* amorphous InGaZnO4 of low density (4.75 g/cm³), Ga atom (neighbours O at 1.82, 1.84, 1.88 and 1.89 Å; nearest metal In at 2.79 Å; 4.7 Å from the defect) at an O vacancy (charge +1; the missing O was bonded to 3 In and 1 Ga; nearest metals In at 2.0 Å, In at 2.3 Å, In at 2.5 Å, Ga at 2.7 Å and Zn at 3.5 Å): HSE06 on r2SCAN geometries (remark: not checked against measurements; a learned potential made the glass; this method's Ga and In couplings were 30 to 70% too small in two measured radicals; the isotropic part lacks core polarization; this form is never the stable one in HSE06) isotropic ⁶⁹Ga hyperfine coupling 69.8 MHz, principal ⁶⁹Ga hyperfine value (smallest in size) 66.4 MHz, principal ⁶⁹Ga hyperfine value (middle in size) 67.2 MHz, principal ⁶⁹Ga hyperfine value (largest in size) 75.7 MHz
* Cu–Mo pair (neutral atoms, isolated), ΔE = E_pair − ΣE_atom, lowest electronic state identified: scalar-relativistic LDA (remark: not checked against measurements) interaction energy (0.7 Å apart) 555.0 eV, interaction energy (0.8 Å apart) 316.9 eV, interaction energy (0.9 Å apart) 189.3 eV, interaction energy (1 Å apart) 116.1 eV, interaction energy (1.1 Å apart) 71.71 eV, interaction energy (1.2 Å apart) 44.26 eV
* Mo(110)-(2×1)-O (θ = 1/2, 3-fold hollow sites), C atom (in C4H9S; bonded to 3 H and C) of reacted BuSH (split into C4H9S (on Mo) and H (on Mo)), areal coverage of 0.89 per square nanometer: r2SCAN ΔSCF on r2SCAN+rVV10 geometries (remark: not checked against measurements; other products may be lower) initial-state part of the C 1s shift (relative to C bonded to 3 H and C in gaseous BuSH, after adding the adsorbate-free surface's work function) 0.53 eV
* a-InZnO (In:Zn = 1:2), Zn atom (bonded to 5 O; 3.38 Å from the defect) at an O vacancy (charge +2; the missing O was bonded to 3 In and 2 Zn; nearest metals Zn at 2.2 Å, In at 2.4 Å, In at 2.4 Å, Zn at 2.4 Å and In at 2.6 Å): DFT-r2SCAN (remark: not checked against measurements; a learned potential made the glass; without the cell's charged background, about 0.2 eV higher per unit of positive charge; with the core hole its sign may differ) initial-state Zn 1s binding-energy shift (relative to its element's mean in the defect-free film) 0.07 eV, initial-state Zn 1s binding-energy shift (relative to the same atom without the defect) 0.03 eV
* amorphous SiO2 with 4.1 OH per 100 Å² of surface, (1,3-cyclohexadiene)(p-cymene)ruthenium adsorbed, 1.45 nm² surface unit cell: optB88-vdW//r2SCAN+rVV10 (remark: not checked against measurements; one patch of a glass that a learned potential made; the slab has a lower form) molecular adsorption energy (negative if bound) -1.56 eV
* aqueous cleavage of the Si-O bond of Si(OSi(OH)3)(OH)2-OSi(OH)3 (a cluster model of SiO2) by OH⁻, associative attack at 1 molar etchant, with 3 more water molecules included explicitly: LC-ωPBE-D3(BJ)/SMD//B3LYP-D4 (remark: this method missed its lab check) Gibbs energy of the reactant complex relative to the separated reactants (25 °C) -37.8 kJ/mol, Gibbs energy of the first transition state relative to the separated reactants (Si-O forms and H transfer, 25 °C) 9.8 kJ/mol, Gibbs energy of the intermediate relative to the separated reactants (adduct, 25 °C) -1.7 kJ/mol, Gibbs energy of the second transition state relative to the separated reactants (Si-O breaks, 25 °C) 19.2 kJ/mol, Gibbs energy of the product complex relative to the separated reactants (25 °C) -20.9 kJ/mol
* H-covered silicon (001) surface with 2×1 periodicity, apart from the reaction site, containing one Ge atom in the nearest like top-layer site not bonded to the reaction site, reaction SiH2Cl2(g) → SiH2Cl* + Cl* (dissociative adsorption) at the two atoms of one dimer (bare Si and bare Si), surface cell area 2.36 nm²: rev-vdW-DF2//r2SCAN+rVV10 (remark: not checked against measurements) adsorption energy before reaction (negative if bound) -0.39 eV, reaction energy (from the separated reactants to the product) -2.17 eV
* Ne–Al pair (neutral atoms, isolated), ΔE = E_pair − ΣE_atom, lowest electronic state identified: scalar-relativistic CCSD(T) (remark: not checked against measurements) interaction energy (0.9 Å apart) 51.99 eV, interaction energy (1 Å apart) 30.99 eV, interaction energy (1.1 Å apart) 18.84 eV, interaction energy (1.2 Å apart) 11.75 eV, interaction energy (1.3 Å apart) 7.567 eV, interaction energy (1.4 Å apart) 5.052 eV
* *CH2CHCCH → *CHCHCCH + *H over Ir(211): harmonic transition-state theory on optB88-vdW//rev-vdW-DF2 (remark: the same calculation in rev-vdW-DF2 missed its lab check on barriers) log10 of the forward rate constant in s⁻¹ (200 °C) 6.4, log10 of the forward rate constant in s⁻¹ (300 °C) 7.6, log10 of the forward rate constant in s⁻¹ (400 °C) 8.4, log10 of the backward rate constant in s⁻¹ (300 °C, per site at unit coverages) 5.6, log10 of the reaction probability per collision from the gas (300 °C) 0.0
* native cobalt oxide, modelled as wurtzite CoO(0001) with 5.7 bridging OH/nm², reaction O-H* + Ru(tmm)(CO)3 → O-Ru(CO)3(tmm·H)* (Ru(tmm)(CO)3 = tricarbonyl(trimethylenemethane)ruthenium) at a full inhibitor layer of acetylacetone (enol) (bound by Hacac + OH* → C5H7O2* + H2O; 2.8 per nm²), less one molecule per cell,, 10 Pa gas pressure, 1.40 nm² cell: transition-state theory on rev-vdW-DF2//r2SCAN+rVV10 (remark: not checked against measurements; from a constrained structure, not a true saddle; the true top may be higher; this method nearly closes the oxide's gap; with estimated vibrations) log10 of the rate constant of the reaction from the adsorbed state in s⁻¹ (250 °C) -2.9
* CHNC(CH3)NC adsorbed on Al/Co-terminated CoAl(110): rev-vdW-DF2 net Bader charge on the adsorbate -1.26 e, work function change on adsorption (one adsorbate per 0.91 nm²) -0.82 eV, highest harmonic wavenumber of the adsorbate 3065 cm-1
* gas-phase reaction Mo(Me-amd)3 + H2 → MoH(Me-amd)2 + HMe-amd, Me-amd: N,N'-dimethylacetamidinato: r2SCAN-D4//PBE0-D3(BJ) (remark: not checked against measurements) reaction enthalpy at 298 K 138.0 kJ/mol
* H-terminated Si(110) except at the reaction site, reaction SiH3Cl(g) → SiH3* + Cl* (dissociative adsorption) at two bonded surface atoms (bare Si and bare Si), surface cell area 1.25 nm²: HSE06-D3(BJ)//r2SCAN+rVV10 (remark: not checked against measurements) adsorption energy before reaction (negative if bound) -0.51 eV, reaction energy (from the separated reactants to the product) -2.54 eV
* a-In–Ga–Zn–O with cation ratio In:Ga:Zn = 1:3:2, O atom (neighbours Ga at 1.90 Å (which has 5 O), Ga at 1.94 Å (4 O), Zn at 2.18 Å (4 O), In at 2.25 Å (5 O); 1.91 Å from the defect) at an O vacancy (charge +2; the missing O was bonded to 3 Ga; nearest metals Ga at 1.9 Å, Ga at 1.9 Å, Ga at 2.4 Å, Zn at 2.7 Å and Zn at 3.1 Å), broadening width 1 eV, energies corrected to reproduce the experimental peak in ZnO: LAK with a full core hole on r2SCAN geometries (remark: such values missed their lab check; a learned potential made the glass) onset of the O K-edge absorption (where the cross-section reaches 0.25 Mb) 531.88 eV, centroid of the O K-edge absorption (over 528 to 548 eV) 538.71 eV, peak energy of the O K-edge absorption (1st of 3 peaks) 534.8 eV, peak energy of the O K-edge absorption (2nd of 3 peaks) 537.6 eV, peak energy of the O K-edge absorption (3rd of 3 peaks) 546.9 eV
* bixbyite diindium trioxide [Ia-3], bromine atom occupying an oxygen lattice site, in the q = +1 charge state: DFT-r2SCAN (remark: such values missed their lab check, which had only other elements) initial-state In 3d binding-energy shift from the perfect crystal (one atom 2.5 Å from the defect's centre) 0.78 eV, initial-state In 3d binding-energy shift from the perfect crystal (mean over 2 atoms 2.6 Å from the defect's centre) 0.83 eV, initial-state In 3d binding-energy shift from the perfect crystal (one atom 2.7 Å from the defect's centre) 0.81 eV
* Si0.5Ge0.5(100)-(2×1), with one H on each dimer atom versus amorphous SiO2 with 4.1 OH per nm², initial uptake of SiH4 with no inhibitor, at 10 Pa precursor: transition-state theory on rev-vdW-DF2//r2SCAN+rVV10 (no better than guessing on published processes) (remark: this method missed its lab check on sticking probabilities; first steps on ideal surfaces, not a film's selectivity; one patch of a glass that a learned potential made; the slab has a lower form; this approach missed its lab check on selectivity) log10 of the uptake rate on H-terminated SiGe over that on SiO2 (400 °C) -2.8, log10 of the uptake rate on H-terminated SiGe over that on SiO2 (500 °C) -2.2, log10 of the uptake rate on H-terminated SiGe over that on SiO2 (600 °C) -1.7
* gas-phase reaction InMe2(OtBu) → InMe2(OH) + Me2C=CH2: transition-state theory on CCSD(T)//PBE0-D3(BJ) (remark: not checked against measurements) log10 of the high-pressure rate constant in s⁻¹ (200 °C) -14.3, log10 of the high-pressure rate constant in s⁻¹ (300 °C) -9.4, log10 of the high-pressure rate constant in s⁻¹ (400 °C) -5.9
* a-Si3N4 with 4.3 NH2/nm² and 4.3 NH/nm², reaction [C7H5O2]* + Ru(tmm)(CO)3 → [C7H5O2]Ru(tmm)(CO)2* + CO (Ru(tmm)(CO)3 = tricarbonyl(trimethylenemethane)ruthenium) at a full inhibitor layer of benzoic acid (bound by PhCOOH + NH2* → C7H5O2* + NH3; 4.3 per nm²), 10 Pa gas pressure, 1.16 nm² cell: transition-state theory on r2SCAN+rVV10 (remark: not checked against measurements; from a constrained structure, not a true saddle; its edge-sharing tetrahedra may be unusually reactive; one patch of a glass that a learned potential made; the slab has a lower form; with estimated vibrations) log10 of the prefactor of the reaction from the adsorbed state in s⁻¹ (250 °C) 13.5, log10 of the rate constant of the reaction from the adsorbed state in s⁻¹ (250 °C) -39.1
* B3 aluminium arsenide, ruthenium atom occupying an aluminum lattice site: DFT-HSE06 (remark: a charge may not be stable) lowest stable charge -2 e
* Ni2Si [Pnma], free-standing 0.48 nm diameter [001] nanowire, 12 atoms per repeat, as Ni8Si4: RPBE on rescaled r2SCAN geometries (remark: functionals differ widely on its moments; its moments gain little, and may vanish with more k-points) density of states at the Fermi level 0.751 states/(eV atom)
* amorphous In-Ga-Zn oxide (In:Ga:Zn = 10:1:1), O atom (bonded to 3 In; 3.13 Å from the defect) at an O vacancy (charge 0; the missing O was bonded to 3 In; nearest metals In at 1.9 Å, In at 2.0 Å, In at 2.3 Å, In at 3.5 Å and In at 3.8 Å): DFT-r2SCAN (remark: not checked against measurements; a learned potential made the glass; it may ionize in a larger cell; with the core hole its sign may differ) initial-state O 1s binding-energy shift (relative to its element's mean in the defect-free film) -0.24 eV, initial-state O 1s binding-energy shift (relative to the same atom without the defect) 0.06 eV
* the aqueous cleavage of the Si-N bond of Si(OSiH3)3-NHSiH3 (a cluster model of silicon oxynitride) by HF, 3 further explicit waters, etchant at 1 mol/L, an alternative to the lowest path found, associative path: r2SCAN-D4/SMD//B3LYP-D4 (remark: this method missed its lab check; ωB97M-V's Si-N barriers are far below those from measured etch rates) Gibbs energy barrier at 25 °C (largest rise from the reactants or any minimum reached first) 58.9 kJ/mol
* wurtzite gallium mononitride [P6_3mc], vacant gallium site, charge 0, spin 3/2, about C3v symmetry, nucleus: Ga with 4 N at 1.92 to 1.96 Å, 1.92 Å from the atom with the most spin, mean of 6 alike: PBEsol on HSE06 geometries quadrupole coupling eQVzz/h of ⁶⁹Ga 8.87 MHz, net spin on the atom (in its Voronoi cell) 0.000 electrons
* gas-phase dissociation CuCl(SMe2)⁻ (rearranged) → CuCl⁻ + Me2S: ωB97M-V//ωB97X-D3(BJ) (remark: not checked against measurements; the double hybrid and the other functionals disagree) dissociation energy at 0 K 1.49 eV
* K–Fe pair (neutral atoms, isolated), putative electronic ground state: scalar-relativistic r2SCAN highest occupied orbital energy (1.8 Å apart) -3.63 eV, highest occupied orbital energy (2 Å apart) -3.49 eV, highest occupied orbital energy (2.2 Å apart) -3.07 eV, highest occupied orbital energy (2.4 Å apart) -2.68 eV
* amorphous WN with one added Zn atom, geometry-optimized from the largest cavities, site average: RPBE on r2SCAN geometries (remark: the same calculation in r2SCAN missed its lab check; a learned potential made the glass; the glass settled further at some sites; other atoms move most in some hops; some hops don't start from their lowest state; single hops understate the barrier to diffusion) barrier of the easiest single hop 1.16 eV, solution energy at the easiest hop's saddle (against bulk Zn) 2.42 eV
* unsupported 8-cation-layer (001) slab cleaved from ferroelectric o-HfO2 (Pca21), polar axis [001], 2 H2O added to each side of the 26 Å² surface cell, positive and negative refer to the as-cut polarization: one-shot HSE06 on r2SCAN+rVV10 orbitals and geometries (remark: not checked against measurements; the lowest empty level may be a vacuum state; the film left that phase as it relaxed, and what it became depends on the search; sensitive to the arrangement of H; the k-mesh can miss a band edge) electron affinity (polarization's positive face) 0.63 eV, electron affinity (polarization's negative face) 1.08 eV, calculated band gap (counting any surface states) 5.0 eV
* amorphous Al2O3 with 7.2 OH per 100 Å² of surface, reaction [C2H5O]* + Mo(cht)(CO)3 → [C2H5O]Mo(cht)(CO)2* + CO (Mo(cht)(CO)3 = tricarbonyl(cycloheptatriene)molybdenum) at a full inhibitor layer of ethanol (bound by EtOH + OH* → C2H5O* + H2O; 5.4 per nm²), less one molecule per cell,, 1.11 nm² surface unit cell: HSE06-D3(BJ)//r2SCAN+rVV10 (remark: not checked against measurements; a spectator ligand has slipped on or left its metal; from a constrained structure, not a true saddle; one patch of a glass that a learned potential made; the slab has a lower form) transition-state energy (relative to the separated reactants) 0.39 eV, activation barrier (from the adsorbed state) 1.34 eV
* gaseous Te(CF3)2, name: bis(trifluoromethyl)tellurium: ωB97X-D3(BJ) zero-point energy 0.765 eV
* Sm-doped polar orthorhombic Hf0.5Zr0.5O2 (Pca2₁) with Sm on 6.25% of cation sites and charge-compensating vacancies on 1.56% of O sites, σ = 0, Hf15Zr15Sm2O63 SQS (one configuration), monodomain, direction 1 = longest axis, direction 3 = +P defined from the fluorite structure: DFT-r2SCAN (remark: not checked against measurements) elastic constant C44 85 GPa, elastic constant C55 76 GPa, elastic constant C66 111 GPa
* clean (110) surface of GaP, reaction Mg(C5H5)2(g) → MgC5H5* + C5H5* (dissociative adsorption; MgC5H5 goes to the P atom and C5H5 to the Ga atom) at two bonded surface atoms (bare Ga and bare P), surface cell area 1.25 nm²: ωB97M-V//r2SCAN+rVV10 (remark: r2SCAN+rVV10 missed its lab check on barriers; the saddle covers only part of the step) activation barrier (from the adsorbed state) 1.29 eV, transition-state energy (relative to the separated reactants) 0.01 eV, reverse barrier 0.70 eV, overall barrier (largest rise from any state to a later one) 1.29 eV
* non-crystalline SiBCN with 8 atom % H (represented by Si28B24N54C8H10), one CH4 molecule, static structure, most stable location in one simulation box, center-to-nearest-atom distance in undisturbed glass: 2.42 Å, shortest H···H contact: 2.20 Å: r2SCAN+rVV10 (remark: the glass is a bond-switching model; for the intact gas, which may also react with the glass) Bader charge of the molecule -0.02 e, longest bond length in the molecule 1.095 Å, largest displacement of an atom of the glass 0.07 Å, strain energy of the glass 0.00 eV